DFT results

With r²SCAN, we obtain for an O atom (neighbours Ga at 1.82 Å (which has 4 O), In at 2.17 Å (6 O), Ga at 2.24 Å (5 O); 3.92 Å from the defect) at an O vacancy (charge +2; the missing O was bonded to 2 Ga and 1 Zn; nearest metals Ga at 2.2 Å, Zn at 2.5 Å, Ga at 2.9 Å, Ga at 3.0 Å and Ga at 3.2 Å) in amorphous In-Ga-Zn oxide (In:Ga:Zn = 1:4:1) (remark: not checked against measurements; a learned potential made the glass; includes a lasting rearrangement of the glass; without the cell's charged background, about 0.2 eV higher per unit of positive charge; with the core hole its sign may differ) an initial-state O 1s core-level binding energy shift relative to the O average in the defect-free film of -0.38 eV and an O 1s BE shift (initial state only, same atom, defective minus pristine) of -0.99 eV.
With r²SCAN, we obtain for an O atom (bonded to 1 In and 2 Ga; to 2 In and 2 Ga without the defect; 2.29 Å from the defect) at an O vacancy holding one H (charge +1; as H on metal; the missing O was bonded to 2 In and 2 Ga; nearest metals Ga at 1.9 Å, Ga at 2.4 Å, In at 2.4 Å, In at 2.8 Å and In at 3.4 Å) in amorphous In-Ga-Zn oxide (In:Ga:Zn = 2:3:1) (remark: not checked against measurements; a learned potential made the glass; without the cell's charged background, about 0.2 eV higher per unit of positive charge; with the core hole its sign may differ) an initial-state O 1s core-level binding energy shift relative to the O average in the defect-free film of -0.30 eV and an O 1s BE shift (initial state only, same atom, defective minus pristine) of 0.17 eV.
With r²SCAN, we obtain for an O atom (bonded to 3 Ga; 2.80 Å from the defect) at an O vacancy holding two H (charge +2; as one H on metal and a hydroxyl; the missing O was bonded to 3 Ga; nearest metals Ga at 1.8 Å, Ga at 1.8 Å, Ga at 2.5 Å, Ga at 3.3 Å and Ga at 3.4 Å) in amorphous Ga-Zn-O with Ga:Zn = 5:1 (remark: not checked against measurements; a learned potential made the glass; without the cell's charged background, about 0.2 eV higher per unit of positive charge; with the core hole its sign may differ) an initial-state O 1s core-level binding energy shift relative to the O average in the defect-free film of 0.80 eV and an O 1s BE shift (initial state only, same atom, defective minus pristine) of 0.28 eV.
With r²SCAN, we obtain for an O atom (bonded to 2 In and 1 Ga; 2.84 Å from the defect) at interstitial H (charge -1; as a hydroxyl; nearest metals Ga at 2.5 Å, In at 2.6 Å, In at 2.7 Å, Ga at 2.8 Å and In at 3.5 Å) in amorphous In-Ga-O with In:Ga = 2:1 (remark: not checked against measurements; a learned potential made the glass; it may ionize in a larger cell; metals trap two of the electrons, and in HSE06 such forms are almost never as stable as charge +1; without the cell's charged background, about 0.2 eV higher per unit of positive charge; with the core hole its sign may differ) an initial-state O 1s core-level binding energy shift relative to the O average in the defect-free film of -0.79 eV and an O 1s BE shift (initial state only, same atom, defective minus pristine) of -0.32 eV.
Calculations on an O atom (bonded to 2 In and 2 Zn; 3.06 Å from the defect) at an O vacancy with one H 3.6 Å away (charge -1; as H on metal; the missing O was bonded to 1 In, 2 Ga and 1 Zn; the metals nearest to the vacant site are Ga at 1.3 Å, In at 1.7 Å, Zn at 2.7 Å, Ga at 3.1 Å and Zn at 3.3 Å) in amorphous In-Ga-Zn oxide (In:Ga:Zn = 2:1:3) with r²SCAN (remark: not checked against measurements; a learned potential made the glass; metals trap two of the electrons, and in HSE06 such forms are almost never as stable as charge +1; without the cell's charged background, about 0.2 eV higher per unit of positive charge; with the core hole its sign may differ) yield an initial-state O 1s core-level binding energy shift relative to the O average in the defect-free film of -0.04 eV and an O 1s BE shift (initial state only, same atom, defective minus pristine) of -0.12 eV.
Calculations on an O atom (neighbours Zn at 1.90 Å (which has 4 O), Zn at 1.95 Å (4 O), Zn at 1.97 Å (4 O), Zn at 2.05 Å (4 O)) in amorphous In-Zn-O with In:Zn = 1:3 (defect-free, quenched sample 7) with r²SCAN (remark: not checked against measurements; a learned potential made the glass) yield an initial-state O 1s core-level binding energy shift relative to the O average in the defect-free film of -0.04 eV.
Calculations on an O atom (bonded to 2 Ga and 1 Zn; 3.40 Å from the defect) at interstitial H (charge +1; as a hydroxyl; nearest metals Ga at 2.4 Å, Zn at 2.6 Å, Ga at 2.7 Å, Zn at 2.9 Å and Ga at 3.1 Å) in amorphous Ga-Zn-O with Ga:Zn = 1:1 with r²SCAN (remark: not checked against measurements; a learned potential made the glass; without the cell's charged background, about 0.2 eV higher per unit of positive charge; with the core hole its sign may differ) yield an initial-state O 1s core-level binding energy shift relative to the O average in the defect-free film of -0.21 eV and an O 1s BE shift (initial state only, same atom, defective minus pristine) of 0.14 eV.
Calculations on an O atom (bonded to 3 In and 1 Zn; 3.33 Å from the defect) at an O vacancy (charge 0; the missing O was bonded to 2 In and 1 Ga; nearest metals Ga at 1.6 Å, In at 1.8 Å, In at 2.5 Å, In at 3.3 Å and In at 3.5 Å) in amorphous In-Ga-Zn-O (In:Ga:Zn = 4:1:1) with r²SCAN (remark: not checked against measurements; a learned potential made the glass; with the core hole its sign may differ) yield an initial-state O 1s core-level binding energy shift relative to the O average in the defect-free film of -0.08 eV and an O 1s BE shift (initial state only, same atom, defective minus pristine) of -0.24 eV.
Calculations on an O atom (bonded to 4 Zn; 3.96 Å from the defect) at interstitial H (charge -1; as a hydroxyl; nearest metals Ga at 2.4 Å, Zn at 2.6 Å, Zn at 2.7 Å, Zn at 2.8 Å and Zn at 2.8 Å) in amorphous Ga-Zn oxide (Ga:Zn = 1:5) with r²SCAN (remark: not checked against measurements; a learned potential made the glass; metals trap two of the electrons, and in HSE06 such forms are almost never as stable as charge +1; includes a lasting rearrangement of the glass; without the cell's charged background, about 0.2 eV higher per unit of positive charge; with the core hole its sign may differ) yield an initial-state O 1s core-level binding energy shift relative to the O average in the defect-free film of 0.21 eV and an O 1s BE shift (initial state only, same atom, defective minus pristine) of 0.02 eV.
With r²SCAN, we obtain for an O atom (of a hydroxyl; neighbours Zn at 1.92 Å (which has 4 O), Zn at 2.02 Å (4 O), In at 2.34 Å (6 O); H at 1.031 Å; 1.03 Å from the defect) at interstitial H (charge +1; as a hydroxyl; nearest metals Zn at 2.3 Å, Zn at 2.4 Å, Zn at 2.5 Å, In at 2.6 Å and Zn at 2.7 Å) in amorphous In-Zn oxide (In:Zn = 1:2) (remark: not checked against measurements; a learned potential made the glass; includes a lasting rearrangement of the glass; without the cell's charged background, about 0.2 eV higher per unit of positive charge; with the core hole its sign may differ) an initial-state O 1s core-level binding energy shift relative to the O average in the defect-free film of 0.76 eV and an O 1s BE shift (initial state only, same atom, defective minus pristine) of 0.50 eV.
With r²SCAN, we obtain for an O atom (bonded to 1 Ga and 3 Zn; to 1 Ga and 2 Zn without the defect; 2.56 Å from the defect) at an O vacancy holding one H (charge -1; as H on metal; the missing O was bonded to 1 In, 1 Ga and 2 Zn; nearest metals Ga at 1.5 Å, Zn at 1.9 Å, In at 2.0 Å, Zn at 2.7 Å and Zn at 2.8 Å) in amorphous In-Ga-Zn-O (In:Ga:Zn = 5:1:6) (remark: not checked against measurements; a learned potential made the glass; it may ionize in a larger cell; metals trap two of the electrons, and in HSE06 such forms are almost never as stable as charge +1; without the cell's charged background, about 0.2 eV higher per unit of positive charge; with the core hole its sign may differ) an initial-state O 1s core-level binding energy shift relative to the O average in the defect-free film of 0.12 eV and an O 1s BE shift (initial state only, same atom, defective minus pristine) of 0.33 eV.
With r²SCAN, we obtain for an O atom (bonded to 2 In and 2 Zn; 3.12 Å from the defect) at an O vacancy holding one H (charge -1; as H on metal; the missing O was bonded to 1 In and 3 Zn; nearest metals Zn at 1.8 Å, Zn at 2.0 Å, Zn at 2.2 Å, In at 2.7 Å and Zn at 3.0 Å) in amorphous In-Zn-O with In:Zn = 1:5 (remark: not checked against measurements; a learned potential made the glass; it may ionize in a larger cell; metals trap two of the electrons, and in HSE06 such forms are almost never as stable as charge +1; includes a lasting rearrangement of the glass; without the cell's charged background, about 0.2 eV higher per unit of positive charge; with the core hole its sign may differ) an initial-state O 1s core-level binding energy shift relative to the O average in the defect-free film of 0.41 eV and an O 1s BE shift (initial state only, same atom, defective minus pristine) of 0.13 eV.
With r²SCAN, we obtain for an O atom (bonded to 2 In and 1 Zn; 3.25 Å from the defect) at an O vacancy holding one H (charge +1; as H on metal; the missing O was bonded to 1 In and 2 Zn; nearest metals Zn at 1.9 Å, In at 1.9 Å, Zn at 2.4 Å, In at 3.4 Å and In at 3.5 Å) in amorphous In-Zn oxide (In:Zn = 2:1) (remark: not checked against measurements; a learned potential made the glass; without the cell's charged background, about 0.2 eV higher per unit of positive charge; with the core hole its sign may differ) an initial-state O 1s core-level binding energy shift relative to the O average in the defect-free film of -0.42 eV and an O 1s BE shift (initial state only, same atom, defective minus pristine) of -0.02 eV.
Calculations on an O atom (bonded to 4 In; 3.83 Å from the defect) at an O vacancy holding two H (charge +2; as one H on metal and a hydroxyl; the missing O was bonded to 2 In and 2 Ga; nearest metals Ga at 1.8 Å, In at 2.4 Å, Ga at 2.4 Å, In at 2.4 Å and Ga at 3.4 Å) in amorphous In-Ga-O with In:Ga = 3:1 with r²SCAN (remark: not checked against measurements; a learned potential made the glass; without the cell's charged background, about 0.2 eV higher per unit of positive charge; with the core hole its sign may differ) yield an initial-state O 1s core-level binding energy shift relative to the O average in the defect-free film of 0.30 eV and an O 1s BE shift (initial state only, same atom, defective minus pristine) of -0.06 eV.
Calculations on an O atom (bonded to 3 Ga; 2.85 Å from the defect) at an O vacancy (charge 0; the missing O was bonded to 3 Ga; nearest metals Ga at 1.6 Å, Ga at 1.8 Å, Ga at 2.1 Å, Ga at 3.1 Å and Ga at 3.3 Å) in amorphous Ga2O3 with r²SCAN (remark: not checked against measurements; a learned potential made the glass; with the core hole its sign may differ) yield an initial-state O 1s core-level binding energy shift relative to the O average in the defect-free film of 0.48 eV and an O 1s BE shift (initial state only, same atom, defective minus pristine) of 0.02 eV.
With r²SCAN, we obtain for an O atom (bonded to 2 Ga and 1 Zn; 2.73 Å from the defect) at an O vacancy holding one H (charge +1; as H on metal; the missing O was bonded to 2 Ga and 1 Zn; nearest metals Ga at 1.8 Å, Ga at 1.8 Å, Zn at 2.6 Å, Zn at 3.2 Å and Ga at 3.4 Å) in amorphous In-Ga-Zn-O (In:Ga:Zn = 1:3:6) (remark: not checked against measurements; a learned potential made the glass; without the cell's charged background, about 0.2 eV higher per unit of positive charge; with the core hole its sign may differ) an initial-state O 1s core-level binding energy shift relative to the O average in the defect-free film of 0.11 eV and an O 1s BE shift (initial state only, same atom, defective minus pristine) of 0.30 eV.
Calculations on an O atom (neighbours In at 2.22 Å (which has 5 O), In at 2.24 Å (5 O), Ga at 2.24 Å (5 O), In at 2.30 Å (5 O); 2.42 Å from the defect) at an O vacancy (charge +2; the missing O was bonded to 2 In and 1 Ga; nearest metals In at 1.9 Å, In at 2.3 Å, Ga at 2.6 Å, Ga at 3.1 Å and In at 3.2 Å) in amorphous In-Ga oxide (In:Ga = 1:1) with r²SCAN (remark: not checked against measurements; a learned potential made the glass; without the cell's charged background, about 0.2 eV higher per unit of positive charge; with the core hole its sign may differ) yield an initial-state O 1s core-level binding energy shift relative to the O average in the defect-free film of 0.51 eV and an O 1s BE shift (initial state only, same atom, defective minus pristine) of 0.47 eV.
With r²SCAN, we obtain for an O atom (bonded to 1 In, 2 Ga and 1 Zn; 3.58 Å from the defect) at interstitial H (charge +1; as a hydroxyl; nearest metals Ga at 2.5 Å, Ga at 2.5 Å, Ga at 3.3 Å, Zn at 3.4 Å and Ga at 3.5 Å) in amorphous In-Ga-Zn-O (In:Ga:Zn = 1:3:2) (remark: not checked against measurements; a learned potential made the glass; without the cell's charged background, about 0.2 eV higher per unit of positive charge; with the core hole its sign may differ) an initial-state O 1s core-level binding energy shift relative to the O average in the defect-free film of 0.18 eV and an O 1s BE shift (initial state only, same atom, defective minus pristine) of 0.46 eV.